We ran r²SCAN on r²SCAN+rVV10 geometries on the reaction Si-H + H2 → Si-H + H2 of one molecule with one Si-H bond in hydrogenated amorphous Si network (H₁₂Si₁₀₈) in which 10% of the atoms are H (at one 1.49 Å bond picked as typical, with the attacked Si bonded to 1 H and 3 Si, and the leaving H to 1 Si) (remark: the same calculation in r2SCAN+rVV10 missed its lab check on reaction energies; a learned potential made the glass; some cells of the glass have a lower form; an exchange, so it measures only a rearrangement of the glass) and found that its reaction energy (from the free gas and the empty glass, with the by-product removed to the gas, negative if favourable) is 0.00 eV.
We ran DFT-PBEsol on Sn 6-atom cluster on α-cristobalite SiO₂(101) with 4.9 F per square nanometre (unreacted with the surface) (remark: the same calculation in r2SCAN+rVV10 missed its lab check; the flat form isn't level) and found that its energy of the heaped or upright form less the flat-lying form is -1.66 eV.
We ran r²SCAN + T-matrix and Boltzmann transport on Br on O's site in MgO [Fm-3m] (charge +1, no free-carrier scattering, 1e20 defects/cm³) (remark: this method missed its lab check on dopants that give free carriers; the defect's scattering is probably a little low) and found that its reduction of the lattice thermal conductivity at 300 K is 30 % and its added thermal resistivity at 300 K is 7.9 m K/kW.
We ran LAK + Boltzmann transport with a constant mean free path on AgAuZn₂ [Fm-3m] (r2SCAN structure) (remark: the same calculation in r2SCAN missed its lab check) and found that its ordinary weak-field Hall coefficient at 295 K (negative if electron-like) is 0.530 ×10⁻¹⁰ m³/C.